Computed values

crystal & case & theory & remark & result \\
\hline
SiO$_{2}$ (amorphous, surface OH: 4.1 nm⁻²) & band of the bend of OH bonded to Si (the highest in wavenumber of 3 such; one mode per cell) at the reacting site after the step O-H* + Hf(NEtMe)4 → O-Hf(NEtMe)3* + HNEtMe, 1.5 nm² cell & rev-vdW-DF2 & not checked against measurements; one small patch, and a learned potential made the glass; the product may have lower forms & infrared intensity I$_{⊥}$ (per cell, field perpendicular to the surface plane) 15 km/mol \\
(2×1)-reconstructed Si(100) surface with each dimer capped by one NH$_{2}$ and one H and all NH$_{2}$ on the same side of the row & band of the Si-H stretch of SiH bonded to three Si (3 modes per cell) at the reacting site after the step N-H* + HfCl4 → N-HfCl3* + HCl, 1.2 nm² cell & DFT (PBEsol) & not checked against measurements; the product may have lower forms; rough, from few k-points & in-plane infrared intensity I$_{x}$ + I$_{y}$ per cell 54 km/mol \\
NH$_{2}$/NH-terminated β-Si$_{3}$N$_{4}$(0001) (6.0 NH$_{2}$ nm⁻², 6.0 NH nm⁻²) & band of the bend of NH bonded to two Si (the 2nd highest in wavenumber of 4 such; one mode per cell) at the reacting site after the step N-H* + Si(nPr)Cl3 → N-Si(nPr)Cl2* + HCl, 1.5 nm² cell & r2SCAN+rVV10 & not checked against measurements; the product may have lower forms & infrared intensity I$_{⊥}$ (per cell, field perpendicular to the surface plane) 0.7 km/mol \\